DFT results

Ge3 S2 Te4 [#156], ε_biax = -1% in the (0001) plane by r²SCAN+rVV10 => density of states within about 0.2 eV of the Fermi level 0.639 states/eV per atom, energy relative to the unstrained cell 1.842 meV/atom, mean in-plane stress, positive in tension -1.112 GPa